Calculations on tetragonal NbZrN [P4/nmm] with HSE06 yield a calculated band gap of 0.00 eV. With PET-OMat-S (machine-learned potential), we obtain for rhombohedral HfVCN [R3m] a formation energy of -1.04 eV/atom. Calculations on orthorhombic Ga2IrLa [Cmcm] with r2SCAN+SOC yield an average DOS within approximately ±0.2 eV of the Fermi level of 0.606 states/eV per atom. Calculations on CaMgAg3AuIn2 [R3m] (R3m order with 50% unlike pairs) with SevenNet-0 (machine-learned potential) yield a formation energy of -0.30 eV/atom. With PBEsol, we obtain for NiAs-type beryllium telluride a formation energy of 0.06 eV/atom. Calculations on monoclinic AuScCaSe3 [P21/m] with PET-OMAD-S (machine-learned potential) (remark: without LO-TO splitting) yield a highest phonon wavenumber at q = 0 (without LO–TO splitting) of 258 1/cm. With r2SCAN, we obtain for triclinic CoCuBr2I2 [P1] a calculated density of 4.555 g cm⁻³, an average nearest-neighbor distance ⟨dNN⟩ of 2.435 Å, a lattice parameter along the a axis of 6.011 Å, a b lattice parameter of 6.024 Å, a unit cell dimension c of 6.742 Å and an average Co-site bond length (4 nearest neighbors) of 2.460 Å. Calculations on IrMn [P4/mmm] (+0.5% biaxial strain in the (001) plane) with PBEsol+SOC yield a magnetization M of 0.00 Bohr magnetons per atom.